Calculated properties

2H-MoS2, Ti(Mo), 2H polytype, at the measured lattice, charge -2, atom: Mo with 6 S at 2.39 to 2.41 Å, 3.2 Å from the defect; PBEsol ΔSCF on r²SCAN geometries (remark: such values missed their lab check, which had only other elements); Mo 3d core-level shift relative to the perfect crystal: -0.93 eV
amorphous Al2O3 between Mo(110) electrodes with 6.2 more O per nm², Mo atom (bonded to 11 Mo at 2.52 to 3.18 Å; bonded to the added Mo; in the electrode's outer plane) at Mo on Al's site (1.9 Å into the amorphous Al2O3 from the electrode's outer plane) in a stack; r²SCAN ΔSCF (remark: atoms' shifts narrowly missed their lab check; one small model of the interface; the stack has a lower, rebuilt form; includes a wider rearrangement of the stack); Mo 3d core-level shift relative to the same atom in the defect-free structure: -0.32 eV